Compound & Space group & Case & Method & Remark & Surface energy [J/m2] \\
\hline
Hf$_4$NbC$_5$ & #139 & (1 1 0) surface, 9.1 Å thick film & r2SCAN & doubtful: it includes the strain energy of another functional's geometry & 1.77 \\